Calculated properties

## TbNd2Na2Te2Se3 (R3m)
r²SCAN results
ΔH_f: -1.8 eV/atom

## MgAl2SiN4 (I-42m)
r2SCAN+rVV10 results
ΔH_f: -1.5 eV/atom

## Ti3SnC2 MAX phase (P63/mmc)
r²SCAN results
ΔH_f: -0.9 eV/atom

## NiSrO2 (Cmcm)
r²SCAN results
ΔH_f: -2.0 eV/atom